| Crystal | Space group | Case | Method | Remark | Result | expt. |
|---|---|---|---|---|---|---|
| PbS2Sn | R3m | substitutional bromine impurity at the sulfur site (Br_S) (6-fold site), on 1 of 14 sublattice sites | rVV10 | - | calculated widest gap near the Fermi level 0.478 eV; calculated gap between filled and empty levels 0.000 eV | undoped PbS2Sn (Pnma): optical gap 1.05 eV |
| SSe2 | C2 | - | HSE06+D3(BJ) | - | calculated widest gap near the Fermi level 2.053 eV; calculated gap between filled and empty levels 2.053 eV | - |
| HgSSe2Zn2 | Cm | substitutional antimony impurity at the selenium site (Sb_Se) (next to 2 Hg and 2 Zn), on 1 of 12 sublattice sites | HSEsol | doubtful: a missing or small moment may come from starting with too little spin, or none | calculated widest gap near the Fermi level 0.613 eV; net spin moment of the cell 0.000 μB; largest spin moment on one atom 0.000 μB | - |
| ordered K0.8Na0.2At | R-3m | substitutional tellurium impurity at the astatine site (Te_At) (site 2 of 3), on 1 of 15 sublattice sites | HSEsol | - | calculated widest gap near the Fermi level 1.879 eV; calculated gap between filled and empty levels 1.167 eV; net spin moment of the cell 1 μB; largest spin moment on one atom 0.558 μB | - |